With r²SCAN (on a learned potential's structures, which DFT didn't relax again where its forces were small, with any size correction from that potential's own relaxations), we obtain for Mg3MoN4 in Pmn2_1 a migration barrier for interstitial Cu along the easiest path of 0.569 eV.

With r²SCAN (on a learned potential's structures, which DFT didn't relax again where its forces were small, with any size correction from that potential's own relaxations), we obtain for calcium scandate in Pnma a migration barrier for interstitial Cu along the easiest path of 0.128 eV.

Calculations on LiMg6GaO8 in P4/mmm with r²SCAN (on a learned potential's structures, which DFT didn't relax again where its forces were small, with any size correction from that potential's own relaxations) yield a migration barrier for interstitial Cu along the easiest path of 2.048 eV.

With r²SCAN (on a learned potential's structures, which DFT didn't relax again where its forces were small, with any size correction from that potential's own relaxations), we obtain for X1-O5SiTb2 a migration barrier for interstitial Cu along the easiest path of 0.765 eV.